First-principles data

crystal; space group; system; method; net μ_spin per cell [μB]; max. atomic spin moment ms [μB]
Be2CsI5; C2; iodine-site tellurium (site 1 of 3), 1 out of 20; r²SCAN; 1; 0.360